Computed values

an isolated pair of neutral B and Ne atoms, lowest electronic state found, relative to the separate atoms
functional: scalar-relativistic LDA
remark: not checked against measurements
interaction potential at an internuclear distance of 1.2 Å: 3.882 eV
interaction potential at an internuclear distance of 1.3 Å: 2.684 eV
interaction potential at an internuclear distance of 1.4 Å: 1.905 eV
interaction potential at an internuclear distance of 1.5 Å: 1.361 eV
interaction potential at an internuclear distance of 1.6 Å: 0.963 eV
interaction potential at an internuclear distance of 1.8 Å: 0.445 eV

an isolated pair of neutral B and Co atoms, lowest electronic state found, relative to the separate atoms
functional: scalar-relativistic r2SCAN
remark: not checked against measurements
interaction potential at an internuclear distance of 0.1 Å: 9642.6 eV
interaction potential at an internuclear distance of 0.125 Å: 6727.1 eV
interaction potential at an internuclear distance of 0.15 Å: 4908.0 eV
interaction potential at an internuclear distance of 0.2 Å: 2814.8 eV
interaction potential at an internuclear distance of 0.25 Å: 1728.1 eV
interaction potential at an internuclear distance of 0.3 Å: 1124.3 eV

free pair of neutral arsenic and niobium atoms, zero of energy at infinitely separated atoms, lowest electronic state obtained
functional: scalar-relativistic r2SCAN
remark: not checked against measurements
interaction potential at an internuclear distance of 0.3 Å: 8570.8 eV
interaction potential at an internuclear distance of 0.35 Å: 5768.5 eV
interaction potential at an internuclear distance of 0.4 Å: 3990.4 eV
interaction potential at an internuclear distance of 0.45 Å: 2872.6 eV
interaction potential at an internuclear distance of 0.5 Å: 2123.2 eV
interaction potential at an internuclear distance of 0.6 Å: 1122.8 eV

free pair of neutral vanadium and niobium atoms, zero of energy at infinitely separated atoms, lowest electronic state obtained
functional: scalar-relativistic CCSD(T)
remark: not checked against measurements
interaction potential at an internuclear distance of 0.35 Å: 4352.6 eV
interaction potential at an internuclear distance of 0.4 Å: 3011.4 eV
interaction potential at an internuclear distance of 0.45 Å: 2161.7 eV
interaction potential at an internuclear distance of 0.5 Å: 1587.1 eV
interaction potential at an internuclear distance of 0.6 Å: 899.0 eV
interaction potential at an internuclear distance of 0.8 Å: 297.5 eV

free pair of neutral iodine and hafnium atoms, zero of energy at infinitely separated atoms, lowest electronic state obtained
functional: scalar-relativistic ωB97M-V
remark: not checked against measurements; lacks spin-orbit coupling, which matters here
interaction potential at an internuclear distance of 1.1 Å: 197.3 eV
interaction potential at an internuclear distance of 1.2 Å: 131.9 eV
interaction potential at an internuclear distance of 1.3 Å: 89.32 eV
interaction potential at an internuclear distance of 1.4 Å: 60.89 eV
interaction potential at an internuclear distance of 1.5 Å: 41.32 eV
interaction potential at an internuclear distance of 1.6 Å: 27.48 eV

free pair of neutral indium and cesium atoms, zero of energy at infinitely separated atoms, lowest electronic state obtained
functional: scalar-relativistic PBE0
remark: not checked against measurements
interaction potential at an internuclear distance of 0.35 Å: 9698.9 eV
interaction potential at an internuclear distance of 0.4 Å: 6789.3 eV
interaction potential at an internuclear distance of 0.45 Å: 4901.8 eV
interaction potential at an internuclear distance of 0.5 Å: 3621.2 eV
interaction potential at an internuclear distance of 0.6 Å: 2034.7 eV
interaction potential at an internuclear distance of 0.7 Å: 1201.0 eV

an isolated pair of neutral Ga and Cd atoms, lowest electronic state found, relative to the separate atoms
functional: scalar-relativistic ωB97M-V
remark: not checked against measurements
interaction potential at an internuclear distance of 2.2 Å: 0.829 eV
interaction potential at an internuclear distance of 2.4 Å: 0.162 eV
interaction potential at an internuclear distance of 2.6 Å: -0.118 eV

an isolated pair of neutral Zr and Os atoms, lowest electronic state found, relative to the separate atoms
functional: scalar-relativistic Hartree-Fock
remark: not checked against measurements
interaction potential at an internuclear distance of 0.35 Å: 10236.1 eV
interaction potential at an internuclear distance of 0.4 Å: 7034.4 eV
interaction potential at an internuclear distance of 0.45 Å: 4932.7 eV
interaction potential at an internuclear distance of 0.5 Å: 3480.6 eV
interaction potential at an internuclear distance of 0.6 Å: 1850.0 eV
interaction potential at an internuclear distance of 0.7 Å: 1063.3 eV

an isolated pair of neutral Cl and Re atoms, lowest electronic state found, relative to the separate atoms
functional: scalar-relativistic LDA
remark: not checked against measurements; lacks spin-orbit coupling, which matters here
interaction potential at an internuclear distance of 1 Å: 127.9 eV
interaction potential at an internuclear distance of 1.1 Å: 79.48 eV
interaction potential at an internuclear distance of 1.2 Å: 48.90 eV
interaction potential at an internuclear distance of 1.3 Å: 29.65 eV
interaction potential at an internuclear distance of 1.4 Å: 17.35 eV
interaction potential at an internuclear distance of 1.5 Å: 9.313 eV

free pair of neutral beryllium and bromine atoms, zero of energy at infinitely separated atoms, lowest electronic state obtained
functional: scalar-relativistic MP2
remark: not checked against measurements
interaction potential at an internuclear distance of 1.4 Å: 1.933 eV
interaction potential at an internuclear distance of 1.5 Å: -0.560 eV
interaction potential at an internuclear distance of 1.6 Å: -2.110 eV

free pair of neutral arsenic and silver atoms, zero of energy at infinitely separated atoms, lowest electronic state obtained
functional: scalar-relativistic LDA
remark: not checked against measurements
interaction potential at an internuclear distance of 0.3 Å: 9508.5 eV
interaction potential at an internuclear distance of 0.4 Å: 4474.5 eV
interaction potential at an internuclear distance of 0.45 Å: 3198.0 eV
interaction potential at an internuclear distance of 0.5 Å: 2271.7 eV
interaction potential at an internuclear distance of 0.6 Å: 1227.6 eV
interaction potential at an internuclear distance of 0.7 Å: 722.1 eV

free pair of neutral beryllium and fluorine atoms, zero of energy at infinitely separated atoms, lowest electronic state obtained
functional: scalar-relativistic CCSD(T)
remark: not checked against measurements
interaction potential at an internuclear distance of 0.25 Å: 569.1 eV
interaction potential at an internuclear distance of 0.3 Å: 382.2 eV
interaction potential at an internuclear distance of 0.35 Å: 271.1 eV
interaction potential at an internuclear distance of 0.4 Å: 202.1 eV
interaction potential at an internuclear distance of 0.45 Å: 157.1 eV
interaction potential at an internuclear distance of 0.5 Å: 122.7 eV

free pair of neutral vanadium and gallium atoms, zero of energy at infinitely separated atoms, lowest electronic state obtained
functional: scalar-relativistic LDA
remark: not checked against measurements
interaction potential at an internuclear distance of 2 Å: -1.346 eV
interaction potential at an internuclear distance of 2.2 Å: -2.201 eV

free pair of neutral beryllium and iridium atoms, zero of energy at infinitely separated atoms, lowest electronic state obtained
functional: scalar-relativistic PBE0
remark: not checked against measurements; lacks spin-orbit coupling, which matters here
interaction potential at an internuclear distance of 1.3 Å: 6.112 eV
interaction potential at an internuclear distance of 1.4 Å: 2.291 eV
interaction potential at an internuclear distance of 1.5 Å: -0.099 eV
interaction potential at an internuclear distance of 1.6 Å: -1.540 eV

free pair of neutral zirconium and cadmium atoms, zero of energy at infinitely separated atoms, lowest electronic state obtained
functional: scalar-relativistic CCSD(T)
remark: not checked against measurements
interaction potential at an internuclear distance of 1.6 Å: 20.65 eV
interaction potential at an internuclear distance of 1.8 Å: 10.10 eV
interaction potential at an internuclear distance of 2 Å: 4.896 eV
interaction potential at an internuclear distance of 2.2 Å: 2.260 eV
interaction potential at an internuclear distance of 2.4 Å: 0.965 eV
interaction potential at an internuclear distance of 2.6 Å: 0.388 eV

free pair of neutral zinc and iodine atoms, zero of energy at infinitely separated atoms, lowest electronic state obtained
functional: scalar-relativistic PBE0
remark: not checked against measurements
interaction potential at an internuclear distance of 0.7 Å: 751.9 eV
interaction potential at an internuclear distance of 0.8 Å: 456.8 eV
interaction potential at an internuclear distance of 0.9 Å: 277.6 eV
interaction potential at an internuclear distance of 1 Å: 170.6 eV
interaction potential at an internuclear distance of 1.1 Å: 107.1 eV
interaction potential at an internuclear distance of 1.2 Å: 68.67 eV

an isolated pair of neutral Mn and Au atoms, lowest electronic state found, relative to the separate atoms
functional: scalar-relativistic MP2
remark: not checked against measurements
interaction potential at an internuclear distance of 0.3 Å: 10836.3 eV
interaction potential at an internuclear distance of 0.35 Å: 7187.1 eV
interaction potential at an internuclear distance of 0.9 Å: 257.1 eV
interaction potential at an internuclear distance of 1 Å: 158.6 eV
interaction potential at an internuclear distance of 1.1 Å: 99.89 eV
interaction potential at an internuclear distance of 1.2 Å: 64.12 eV

free pair of neutral fluorine and hafnium atoms, zero of energy at infinitely separated atoms, lowest electronic state obtained
functional: scalar-relativistic PBE0
remark: not checked against measurements
interaction potential at an internuclear distance of 0.2 Å: 10149.9 eV
interaction potential at an internuclear distance of 0.25 Å: 6206.6 eV
interaction potential at an internuclear distance of 0.3 Å: 4016.3 eV
interaction potential at an internuclear distance of 0.35 Å: 2668.7 eV
interaction potential at an internuclear distance of 0.4 Å: 1830.2 eV
interaction potential at an internuclear distance of 0.45 Å: 1295.8 eV

an isolated pair of neutral Nb and Xe atoms, lowest electronic state found, relative to the separate atoms
functional: scalar-relativistic CCSD(T)
remark: not checked against measurements
interaction potential at an internuclear distance of 1.4 Å: 62.75 eV
interaction potential at an internuclear distance of 1.5 Å: 43.13 eV
interaction potential at an internuclear distance of 1.6 Å: 29.68 eV
interaction potential at an internuclear distance of 1.8 Å: 14.11 eV
interaction potential at an internuclear distance of 2 Å: 6.401 eV
interaction potential at an internuclear distance of 2.2 Å: 2.698 eV

free pair of neutral rubidium and tin atoms, zero of energy at infinitely separated atoms, lowest electronic state obtained
functional: scalar-relativistic Hartree-Fock
remark: not checked against measurements
interaction potential at an internuclear distance of 1.3 Å: 74.86 eV
interaction potential at an internuclear distance of 1.4 Å: 53.04 eV
interaction potential at an internuclear distance of 1.5 Å: 37.84 eV
interaction potential at an internuclear distance of 1.6 Å: 27.18 eV
interaction potential at an internuclear distance of 1.8 Å: 14.40 eV
interaction potential at an internuclear distance of 2 Å: 7.943 eV

free pair of neutral iridium and platinum atoms, zero of energy at infinitely separated atoms, lowest electronic state obtained
functional: scalar-relativistic LDA
remark: not checked against measurements; lacks spin-orbit coupling, which matters here
interaction potential at an internuclear distance of 1.8 Å: -0.144 eV
interaction potential at an internuclear distance of 2 Å: -4.314 eV
interaction potential at an internuclear distance of 2.2 Å: -5.300 eV

free pair of neutral copper and tin atoms, zero of energy at infinitely separated atoms, lowest electronic state obtained
functional: scalar-relativistic Hartree-Fock
remark: not checked against measurements
interaction potential at an internuclear distance of 1.3 Å: 40.69 eV
interaction potential at an internuclear distance of 1.4 Å: 25.98 eV
interaction potential at an internuclear distance of 1.5 Å: 16.67 eV
interaction potential at an internuclear distance of 1.6 Å: 10.68 eV
interaction potential at an internuclear distance of 1.8 Å: 4.201 eV
interaction potential at an internuclear distance of 2 Å: 1.386 eV

an isolated pair of neutral Si and Sr atoms, lowest electronic state found, relative to the separate atoms
functional: scalar-relativistic CCSD(T)
remark: not checked against measurements
interaction potential at an internuclear distance of 2 Å: 2.866 eV
interaction potential at an internuclear distance of 2.2 Å: 1.337 eV
interaction potential at an internuclear distance of 2.4 Å: -0.093 eV
interaction potential at an internuclear distance of 2.6 Å: -0.866 eV

free pair of neutral selenium and mercury atoms, zero of energy at infinitely separated atoms, lowest electronic state obtained
functional: scalar-relativistic r2SCAN
remark: not checked against measurements
interaction potential at an internuclear distance of 0.8 Å: 596.0 eV
interaction potential at an internuclear distance of 0.9 Å: 366.0 eV
interaction potential at an internuclear distance of 1 Å: 226.0 eV
interaction potential at an internuclear distance of 1.1 Å: 141.1 eV
interaction potential at an internuclear distance of 1.2 Å: 89.04 eV
interaction potential at an internuclear distance of 1.3 Å: 56.63 eV

free pair of neutral cesium and rhenium atoms, zero of energy at infinitely separated atoms, lowest electronic state obtained
functional: scalar-relativistic CCSD(T)
remark: not checked against measurements; lacks spin-orbit coupling, which matters here; less sure, as one determinant describes the pair poorly
interaction potential at an internuclear distance of 2 Å: 5.462 eV
interaction potential at an internuclear distance of 2.2 Å: 2.795 eV
interaction potential at an internuclear distance of 2.8 Å: 0.373 eV
interaction potential at an internuclear distance of 3 Å: 0.125 eV

free pair of neutral chlorine and cesium atoms, zero of energy at infinitely separated atoms, lowest electronic state obtained
functional: scalar-relativistic CCSD(T)
remark: not checked against measurements
interaction potential at an internuclear distance of 0.9 Å: 260.3 eV
interaction potential at an internuclear distance of 1 Å: 180.2 eV
interaction potential at an internuclear distance of 1.1 Å: 125.6 eV
interaction potential at an internuclear distance of 1.2 Å: 86.91 eV
interaction potential at an internuclear distance of 1.3 Å: 59.27 eV
interaction potential at an internuclear distance of 1.4 Å: 40.42 eV

free pair of neutral boron and silver atoms, zero of energy at infinitely separated atoms, lowest electronic state obtained
functional: scalar-relativistic r2SCAN
remark: not checked against measurements
interaction potential at an internuclear distance of 0.4 Å: 922.4 eV
interaction potential at an internuclear distance of 0.45 Å: 672.6 eV
interaction potential at an internuclear distance of 0.5 Å: 504.0 eV
interaction potential at an internuclear distance of 0.6 Å: 295.4 eV
interaction potential at an internuclear distance of 0.7 Å: 170.4 eV
interaction potential at an internuclear distance of 0.8 Å: 98.08 eV

an isolated pair of neutral Mg and K atoms, lowest electronic state found, relative to the separate atoms
functional: scalar-relativistic PBE0
remark: not checked against measurements
interaction potential at an internuclear distance of 0.125 Å: 11412.0 eV
interaction potential at an internuclear distance of 0.15 Å: 8341.9 eV
interaction potential at an internuclear distance of 0.2 Å: 4828.5 eV
interaction potential at an internuclear distance of 0.25 Å: 3032.3 eV
interaction potential at an internuclear distance of 0.3 Å: 2045.8 eV
interaction potential at an internuclear distance of 0.35 Å: 1468.9 eV

an isolated pair of neutral Sr and Xe atoms, lowest electronic state found, relative to the separate atoms
functional: scalar-relativistic PBE0
remark: not checked against measurements
interaction potential at an internuclear distance of 0.35 Å: 8079.8 eV
interaction potential at an internuclear distance of 0.4 Å: 5542.6 eV
interaction potential at an internuclear distance of 0.45 Å: 3956.3 eV
interaction potential at an internuclear distance of 0.5 Å: 2935.9 eV
interaction potential at an internuclear distance of 0.6 Å: 1715.3 eV
interaction potential at an internuclear distance of 0.7 Å: 1022.4 eV

an isolated pair of neutral Be and Tl atoms, lowest electronic state found, relative to the separate atoms
functional: scalar-relativistic r2SCAN
remark: not checked against measurements; lacks spin-orbit coupling, which matters here
interaction potential at an internuclear distance of 0.7 Å: 197.3 eV
interaction potential at an internuclear distance of 0.8 Å: 121.6 eV
interaction potential at an internuclear distance of 0.9 Å: 76.51 eV
interaction potential at an internuclear distance of 1 Å: 49.33 eV
interaction potential at an internuclear distance of 1.1 Å: 32.46 eV
interaction potential at an internuclear distance of 1.2 Å: 21.63 eV

free pair of neutral manganese and strontium atoms, zero of energy at infinitely separated atoms, lowest electronic state obtained
functional: scalar-relativistic LDA
remark: not checked against measurements
interaction potential at an internuclear distance of 1.2 Å: 41.70 eV
interaction potential at an internuclear distance of 1.3 Å: 25.76 eV
interaction potential at an internuclear distance of 1.4 Å: 15.74 eV
interaction potential at an internuclear distance of 1.5 Å: 9.547 eV
interaction potential at an internuclear distance of 1.6 Å: 5.787 eV
interaction potential at an internuclear distance of 1.8 Å: 1.789 eV

free pair of neutral yttrium and tin atoms, zero of energy at infinitely separated atoms, lowest electronic state obtained
functional: scalar-relativistic PBE0
remark: not checked against measurements
interaction potential at an internuclear distance of 2.2 Å: 0.437 eV
interaction potential at an internuclear distance of 2.4 Å: -0.959 eV
interaction potential at an internuclear distance of 2.6 Å: -1.707 eV